DFT results

| Crystal | Space group | Theory | Result |
|---|---|---|---|
| Ag2CaO4V | P-1, No. 2 | r2SCAN+U | theoretical density 5.07 g cm⁻³; formation energy with respect to competing phases 146 meV per atom |
| B4O5S | C2, No. 5 | the RPA on formation and cohesion (on r2SCAN's orbitals) | formation energy E_f at the RPA level -2.18 eV atom⁻¹; RPA atomization energy per atom 5.91 eV atom⁻¹ |
| NaInSnO4 | P21/c | HSE | computed Eg (direct) 3.47 eV; computed fundamental gap including spin–orbit effects 3.36 eV; theoretical density 6.19 g cm⁻³; formation energy with respect to competing phases -4 meV per atom |
| CaNi2P4 | Fddd, No. 70 | r²SCAN | E_f -0.69 eV atom⁻¹ |